Computed values

1. Ba$_{2}$La$_{2}$CoW$_{2}$O$_{12}$ (R$\bar{3}$m, no. 166): r²SCAN+U mean atoms-in-molecules (AIM) basin volume for Ba 21.8 Å^3, mean atoms-in-molecules (AIM) basin volume for La 17.9 Å^3, mean atoms-in-molecules (AIM) basin volume for Co 8.4 Å^3, mean atoms-in-molecules (AIM) basin volume for W 8.4 Å^3, mean atoms-in-molecules (AIM) basin volume for O 12.5 Å^3
2. NdMoBO$_{6}$ (P2$_{1}$/c, no. 14): r²SCAN elastic tensor component C$_{46}$ -0.9 GPa